Computed values

formula  space group  method  remark  result
monoclinic GaNPdSr2  P21/m  DFT (r2SCAN)  -  elastic constant (C11) 74.7 GPa; elastic constant (C12) 44.9 GPa; elastic constant (C13) 38.3 GPa; elastic constant (C22) 70.3 GPa; elastic constant (C23) 30.8 GPa; elastic constant (C33) 66.6 GPa
orthorhombic TbZn2  Imma  DFT (r2SCAN)  metallic, and in good metals electrons carry most of the heat  bulk over shear modulus 1.73; longitudinal sound speed 3.96 km/s; transverse sound speed 2.26 km/s; mean sound speed 2.51 km/s; Debye temperature 276 K; minimum lattice thermal conductivity 0.65 W/(m K)
orthorhombic CeO7P2  P212121  DFT (r2SCAN)  -  mean Bader charge (Ce) 2.61 e; mean Bader charge (P) 3.90 e; mean Bader charge (O) -1.49 e
monoclinic C8H10O5  P21  r2SCAN+rVV10  -  electron mass (normal to the bc plane) 7.9 m_e; electron mass (along b) 8.8 m_e; electron mass (along c) 18 m_e
rhombohedral BiF6Zn  R-3  DFT (r2SCAN)  -  interband ε2 (0.5 eV) 0.00; interband ε2 (0.75 eV) 0.00; interband ε2 (1 eV) 0.00; interband ε2 (1.25 eV) 0.00; interband ε2 (1.5 eV) 0.00; interband ε2 (2 eV) 2.0
hexagonal InPd2Ti  P63/mmc  DFT (r2SCAN)  -  reflectance (450 nm) 48 %; reflectance (550 nm) 51 %; reflectance (633 nm) 53 %; reflectance (650 nm) 55 %
Ti2TaPd  P4/mmm  DFT (r2SCAN)  -  electrons per atom (filled shells, Ti 3d) 2.8; band centre from the Fermi level (filled shells, Ti 3d) -1.64 eV; electrons per atom (filled shells, Ta 5d) 4.2; band centre from the Fermi level (filled shells, Ta 5d) -1.71 eV; electrons per atom (filled shells, Pd 4d) 9.2; band centre from the Fermi level (filled shells, Pd 4d) -4.00 eV
triclinic C8H14O12Zn  P-1  r2SCAN+rVV10  -  mean Bader basin volume (Zn) 8.8 Å³; mean Bader basin volume (H) 2.9 Å³; mean Bader basin volume (C) 7.8 Å³; mean Bader basin volume (O) 15.5 Å³
orthorhombic AgMgSc3  Cmcm  DFT (r2SCAN)  -  volume 22.1 Å³/atom
monoclinic PoSe4Tl4  C2/m  r2SCAN+rVV10 shifted to the HSE06 gap  -  refractive index at long wavelengths 4.00; electronic permittivity 16.0; refractive index at 589 nm 5.70; birefringence at long wavelengths 0.079; birefringence at 589 nm 0.575; onset of direct absorption at 1 per μm 1.23 eV
orthorhombic CuIrSr  Imma  DFT (r2SCAN)  -  mean Bader basin volume (Sr) 16.7 Å³; mean Bader basin volume (Ir) 23.5 Å³; mean Bader basin volume (Cu) 15.7 Å³
monoclinic O12P4RbSm  C2/c  DFT (r2SCAN)  4f levels left out  theoretical least direct gap slope with log volume -4.65 eV; hydrostatic bulk modulus 34.1 GPa